Task: estimate the r2SCAN shifted to the HSE06 gap result for EuLuCuS₃ (Cmcm, No. 63).
Answer: static refractive index n(0) 2.62, optical dielectric constant 6.84, RI at 589 nm 2.53, zero-frequency electronic birefringence Δn(0) 0.172, birefringence (λ = 589 nm) 0.026 and direct optical absorption onset E_onset at 1 μm⁻¹ 1.59 eV

Task: estimate the GW (G0W0 from r2SCAN) result for double perovskite Ba2MgWO6 (Fm-3m).
Answer: calculated direct band gap 4.85 eV, Z_VBM 0.76, quasiparticle renormalization factor Z at the CBM 0.81, calculated SOC-corrected band gap 4.76 eV and calculated minimum vertical band gap in the presence of SOC 4.83 eV